Crystal; Symmetry; System; Theory; Remark; Result
bismuth cluster (n = 6) on a bare ZrN(100) substrate; -; lowest form found, unreacted with the surface; RPBE; "the same calculation in r2SCAN+rVV10 missed its lab check; the program warned about an electronic state"; "average adatom–adatom binding energy per atom of the cluster, isolated-adatom reference (positive = attractive) 0.12 eV; ΔE for detaching one adatom to infinite separation on the surface 0.04 eV; binding energy per atom relative to free atoms (positive = bound) 2.30 eV; binding energy relative to separate adsorbed clusters of 4 and 2 atoms (positive if bound) -0.16 eV; binding energy relative to separate adsorbed clusters of 3 and 3 atoms (positive if bound) -0.24 eV"
RuSi; Pm-3m, cubic; Ta solute, rich limits set by the pure elements or spontaneous vacancies, ignoring other compounds; r2SCAN; "this method missed its lab check; this route is in doubt"; "equilibrium activation energy Q for diffusion via Ru vacancies in the Ru-rich limit, measured from its lowest-energy site 4.85 eV; equilibrium activation energy for diffusion by the Ru vacancy mechanism, relative to its most stable site (Si-rich limit) 4.11 eV"
dried amorphous SiO2 surface with strained, exposed Si and a free OH density of 1.4 nm⁻²; -; N atom (bonded to 2 C and Zr) of intact adsorbed ZrCp(NMe2)3, coverage 0.69 per nm²; r2SCAN on r2SCAN+rVV10 geometries; "one small patch, and a learned potential made the glass; the surface is metastable, as it has a lower form; partly dissociated, with a bond stretched by over 18%; at best metastable, as a reacted form is lower"; "net Bader charge of the nitrogen atom in the ground state -1.26 e; Bader atomic charge q(N) in the core-hole final state, hole charge counted -1.21 e; number of electrons gained by the adsorbate on core-hole formation from Bader analysis, which overestimates the charge transfer 0.15"
Au(111) surface carrying 10.3 adsorbed chlorine atoms per nm², with no termination before adsorption; -; 0.87 nm² cell; r2SCAN+rVV10; "a rebuilt layer, which a real surface needn't reach; from a provisional projection"; "mean ICOHP per Cl-Au bond, added Cl with 2 Au neighbors -1.59 eV; average Cl–Au ICOBI of added Cl atoms coordinated to 2 Au 0.26"
cubic diamond (C); -; substitutional Na, charge -1, spin 1, about C2v symmetry, nucleus: Na with 12 C at 1.87 to 2.57 Å, part of the defect, 1.87 Å from the atom with the most spin; DD-PBE0 on HSE06 geometries; -; "²³Na quadrupolar coupling constant C_Q -9.13 MHz; Voronoi spin population of the atom 0.102 electrons"
amorphous In-Ga oxide (In:Ga = 3:1); -; "Ga atom (bonded to 4 O; 3.90 Å from the defect) at an O vacancy with one H 3.6 Å away (charge -1; as H on metal; the missing O was bonded to 3 In and 1 Ga; the metals nearest to the vacant site are Ga at 1.3 Å, In at 1.7 Å, In at 2.6 Å, In at 2.6 Å and In at 3.7 Å)"; r2SCAN; "not checked against measurements; a learned potential made the glass; metals trap two of the electrons, and in HSE06 such forms are almost never as stable as charge +1; without the cell's charged background, about 0.2 eV higher per unit of positive charge; with the core hole its sign may differ"; "ΔE_B(Ga 1s, initial state) with respect to the pristine-film Ga average 0.41 eV; initial-state ΔBE(Ga 1s) vs. the same atom without the defect 0.05 eV"
monoclinic ZrO2; P21/c, monoclinic; Nb–N complex (Nb_Zr–N_O), in its lowest form at each charge; HSE06; "the pair may not be bound; the supercell may bias an open shell's anisotropy; not checked against measurements"; "change in defect formation energy at -1.5% volumetric strain under hydrostatic deformation, charge state -2, Fermi level at the VBM 90 meV; change in defect formation energy at +1.5% volumetric strain under hydrostatic deformation, charge state -2, Fermi level at the VBM -50 meV; E_form(ε_biax = -2%) − E_form(ε_biax = 0), (001) plane, q = -2, E_F = E_V 316 meV; E_form(ε_biax = +2%) − E_form(ε_biax = 0), (001) plane, q = -2, E_F = E_V -217 meV; ΔE^f (q = -2, E_F = E_v, σ ∥ [100], ε = -1%) 102 meV; ΔE^f (q = -2, E_F = E_v, σ ∥ [100], ε = +1%) -97 meV"
GaN; -; S–Mn complex (S_N–Mn_Ga), charge +1, spin 2, about Cs symmetry, nucleus: Ga with 4 N at 1.94 to 1.98 Å, 3.13 Å from the atom with the most spin, mean of 2 alike; HSE06; the isotropic part lacks core polarization; "⁶⁹Ga isotropic hyperfine coupling 10.7 MHz; anisotropic part (A∥ − a_iso)/2 of the ⁶⁹Ga hyperfine interaction 0.62 MHz"
fluorine outdiffusion at the ruthenium (10-10) surface; -; 1.4 F atoms/nm², from its most stable site 2.15 to 4.3 Å deep to that up to 2.15 Å deep; rev-vdW-DF2; not checked against measurements; "overall activation energy (no ZPE) 0.90 eV; change in the energy barrier on including zero-point energy -0.01 eV; ν_0(300 °C) 5.2e+12 s⁻¹"
BaSnO3; Pm-3m, cubic; cleavage along the (110) plane, cubic perovskite structure, a cut that shares one atomic plane's atoms between the two sides, with O outermost on both sides; r2SCAN; "not checked against measurements; this cut was chosen for its relaxed work, and a flat one may break fewer bonds"; "unrelaxed cleavage energy (total for both faces) 4.02 J/m²; ideal cleavage strength (rigid separation) 26.1 GPa; opening displacement at peak traction 0.53 Å; rigid W_sep per broken bond 0.76 eV"
alpha-AlF3 (01-12), 6-fold coordinated site; -; reaction Al* + F* + SiBr4(g) → AlBr* + SiFBr3(g) at a top Al atom (originally bonded to 6 F), 1.92 nm² cell; r2SCAN+rVV10; not checked against measurements; ligand-uptake reaction energy -0.17 eV
MgO; -; N–Ga complex (N_O–Ga_Mg), charge +1, spin 1/2, about C2v symmetry, nucleus: O with 1 Ga at 2.06 Å and 5 Mg at 2.11 to 2.18 Å, 2.88 Å from the atom with the most spin, mean of 4 alike; r2SCAN on HSE06 geometries; -; "electric quadrupole interaction constant eQV_zz/h of O-17 -2.25 MHz; Voronoi spin population of the atom 0.011 electrons"
β-Ga2O3; C2/m; Be on Ga's site next to a vacancy of Ga, charge -1, spin 1/2, on the Ga site with 4 O at a mean 1.84 Å and the Ga site with 6 O at a mean 2.00 Å, about C1 symmetry, nucleus: O with 1 O at 1.30 Å and 1 Ga at 1.97 Å, 1.3 Å from the atom with the most spin; r2SCAN on HSE06 geometries; "this charge is never the stable one; the ground state is unsure; in a test radical the isotropic part was over 25% off the all-electron value"; "isotropic ¹⁷O hyperfine constant A_iso -62.9 MHz; electron–nuclear dipolar coupling constant T for ¹⁷O (A∥ = A_iso + 2T) -77.4 MHz"
LaF3(0001); -; reaction La* + F* + NH3(g) → La(NH2)* + HF(g) at a top La atom (originally bonded to 9 F), 1.33 nm² cell; r2SCAN+rVV10; not checked against measurements; ligand-uptake reaction energy 1.53 eV
dissociation of adsorbed CH3CH(CH3)O into adsorbed CH3CHCH3 and O on the Si/Ti-terminated Ti5Si3(0001) surface; -; -; harmonic transition-state theory on RPBE//rev-vdW-DF2; "the program warned about an electronic state; an adsorbed atom has sunk below the surface"; lg(k_rev/s⁻¹) at 300 °C, site-normalised, unit coverages -5.3
clean AlSb(110) surface; -; neutral N atom on Sb's site, 1.61 nm² cell; ωB97M-V//r2SCAN+rVV10; r2SCAN+rVV10 missed its lab check; "energy change on moving the atom from the sixth layer to the top layer -1.02 eV; subsurface segregation energy from layer 6 to layer 2, negative if favored -0.65 eV; ΔE_seg(L6→L3), negative for favourable segregation 0.03 eV"
AlAs (space group F-43m) doped with 6.8×10²⁰ cm⁻³ C occupying 3.12% of the As sublattice; -; periodic array of neutral dopants, at the undoped r2SCAN lattice, no spin-orbit coupling; LAK on r2SCAN geometries; the same calculation in HSE06 missed its lab check; "computed band gap change of the undoped host at the same hole concentration in a jellium background 0.021 eV; optical effective mass of the undoped host with the same number of holes in a jellium background 0.571 m_0; unscreened ħω_p (undoped host, same hole concentration in jellium) 1.28 eV"
gaseous Mg(EtCp)(OH); -; name: (ethylcyclopentadienyl)(hydroxo)magnesium; ωB97M-V//ωB97X-D3(BJ); -; "C 2p character of the vertically ionized orbital 94 %; √⟨r²⟩ of the orbital emptied upon vertical ionization 1.9 Å"
hydroxylated monoclinic HfO2(-111), with 2.3 terminal OH, 2.3 bridging OH and 2.3 H2O per nm²; -; one impact of a neutral 25 eV Ar atom, incident along the normal, aimed at a point 0.1 Å from the highest Hf atom, on a line that passes 1.78 Å from O 1.0 Å below the top and 0.10 Å from Hf 2.1 Å below the top, slab at 0 K, depths below the host's highest atom, negative above it; r2SCAN molecular dynamics; "the total energy wasn't well conserved; one trajectory, not a mean"; "projectile kinetic energy at 1.2 fs 25.03 eV; projectile kinetic energy at 7.1 fs 25.04 eV; projectile kinetic energy at 13 fs 24.83 eV; projectile kinetic energy at 18.9 fs 23.59 eV; projectile kinetic energy at 26.2 fs 13.04 eV; projectile kinetic energy at 30.3 fs 1.35 eV"
a-In–Ga–Zn–O with cation ratio In:Ga:Zn = 5:1:6; -; "O atom (bonded to 2 In and 2 Zn; 2.57 Å from the defect) at interstitial H (charge +1; as a hydroxyl; nearest metals In at 2.6 Å, In at 2.6 Å, Zn at 2.7 Å, Zn at 2.7 Å and In at 3.0 Å)"; HSE06 on r2SCAN geometries; "such values missed their lab check; a learned potential made the glass"; ¹⁷O quadrupole coupling C_Q (eQV_zz/h) 4.48 MHz
silicon and cerium co-doped o-HfO2 (Pbcn), dopant contents 3.12% Si and 3.12% Ce of cation sites; -; stress-free, one quasi-random Hf30SiCeO64 cell; r2SCAN+rVV10; -; cell volume per cation 36.07 Å3
reaction Ti(CH3)Cl3* → Ti(CH3)Cl2* + Cl* on Al-terminated γ-TiAl(110) precovered with 17.5 Al per nm²; -; 1.37 nm² cell; RPBE//rev-vdW-DF2; "DFT didn't follow the whole path; the reactant is unbound in this method, so this means little"; E_a from the adsorbed reactant 0.15 eV
β-Si3N4(0001) with 6.0 NH2 and 6.0 NH per nm²; -; band of the antisymmetric C-H stretch of CH3 bonded to O (4 modes per cell) at the reacting site after the step N-H* + Si(nPr)(OMe)3 → N-Si(nPr)(OMe)2* + MeOH, 1.5 nm² cell; r2SCAN+rVV10; the product may have lower forms; "average length of the bonds undergoing the stretching vibration 1.095 Å; Cartesian harmonic force constant k coupling the two atoms along their bond 29.2 eV/Å²"
rutile GeO2; P42/mnm; Mo on Ge's site, charge 0, spin 1, about D2h symmetry, nucleus: O with 2 Ge at 1.87 Å and 1 Mo at 1.97 Å, 1.97 Å from the atom with the most spin, mean of 2 alike; r2SCAN on HSE06 geometries; in a test radical the isotropic part was over 25% off the all-electron value; "isotropic ¹⁷O hyperfine constant A_iso 2.83 MHz; electron–nuclear dipolar coupling constant T for ¹⁷O (A∥ = A_iso + 2T) 1.61 MHz"
NH2/H-terminated AlN(10-10) (one NH2 on each surface Al, one H on each surface N); -; those unreacted N-H bonds that were held in place (10 per cell) around the step N-H* + Hf(NMe2)4 → N-Hf(NMe2)3* + HNMe2, 0.9 nm² cell; finite-field PBEsol; "not checked against measurements; each bond is taken as a local mode"; total IR intensity of their stretching modes before the reaction step (electric field normal to the surface) 140 km/mol
P63mc InN containing 2.0×10²¹ cm⁻³ of Se_N substitutional defects (6.25% of N sites); -; periodic array of neutral dopants, at the undoped r2SCAN lattice; r2SCAN; not checked against measurements; (E_F − E_CBM)_SOC − (E_F − E_CBM)_noSOC for the rigid-band pristine host with the same number of electrons -0.002 eV
decomposition of surface-bound Rh(CH2CHCH2)(CO)2 to surface-bound Rh(CH2CHCH)(CO)2 and H on Rh(111) with 7.9 coadsorbed O atoms per nm²; -; 1.01 nm² cell; optB88-vdW//rev-vdW-DF2; "the same calculation in rev-vdW-DF2 missed its lab check on clean surfaces' barriers; the layer rearranges into a higher form than its reference, and a lower one may exist; the barrier may be too high, as the path starts above the reactants' lowest state; the search may have missed a lower arrangement of the layer"; E_a from the adsorbed reactant 1.67 eV
intermediate in the gas-phase ligand metathesis Sn(C2H5)Cl + Zn(C2H5)2 → Sn(C2H5)2 + Zn(C2H5)Cl; -; singlet, with both the old and the new bonds, off the path; PW6B95-D3(BJ)//ωB97X-D3(BJ); not checked against measurements; enthalpy relative to the separated reactants at 298 K -63.4 kJ mol⁻¹
CH2N(CH2)CH2 adsorbed on the Al/Cu-terminated (001) surface of η2-CuAl, indexed with b < c < a; -; -; RPBE//rev-vdW-DF2; the same calculation in rev-vdW-DF2 missed its lab check; ΔE_form with CH4, NH3 and H2 gases as the energy reference 4.03 eV
single P-for-Si substitution 0.7 Å under the mixed Si–Ti termination of TiSi(210); -; axes b < c < a; BEEF-vdW on rescaled rev-vdW-DF2 geometries; the same calculation in rev-vdW-DF2 missed its lab check on pure metals; "ΔE_sub (P from PH3(g) − 3/2 H2(g), Si to Si(s)) -0.87 eV; E_segr from a like site at 5.0 Å depth to this site (negative if exothermic) -0.25 eV"
Si40C44H60 model of a-SiC:H at 42 at% H; -; reaction Si-Si + CH3OH → Si-OCH3 + H-Si of one molecule with one Si-Si bond, at one 2.4 Å bond picked for a low transition state and for a low product, with the attacked Si bonded to 3 C and 1 Si, and the leaving Si to 3 C and 1 Si at angles of 96°, 101° and 118° to the bond; transition-state theory on r2SCAN+rVV10; "not checked against measurements; the glass is a bond-switching model; no tunnelling or back reaction"; "common logarithm of the preexponential factor A in s⁻¹ (T = 25 °C, zero-point contribution included) 14.6; common logarithm of the rate constant in s⁻¹ at T = 400 °C, given a molecule neighboring the bond 0.6; log10 per-bond rate (s⁻¹, equilibrated with 1 bar of gas, 400 °C) -4.1; common logarithm of the preexponential factor A in s⁻¹ (T = 400 °C, zero-point contribution included) 13.2; common logarithm of the rate constant in s⁻¹ at T = 900 °C, given a molecule neighboring the bond 5.5; log10 per-bond rate (s⁻¹, equilibrated with 1 bar of gas, 900 °C) -0.2"
Si(001)–SiO2 interface model 3; -; "Si atom (bonded to 1 H at 1.48 Å and 3 Si at 2.34 to 2.35 Å; bonded to the added H; 5.0 Å into the Si from the interface) at a Si vacancy with added 4 H (charge 0; 3.4 Å into the Si from the interface) in a stack"; r2SCAN ΔSCF on HSE06 geometries; "atoms' shifts narrowly missed their lab check; one small model of the interface; the frozen core made Si's shifts 12% too large in test molecules"; Si 2p core-level shift (CLS) referenced to the same atom in the defect-free cell -0.10 eV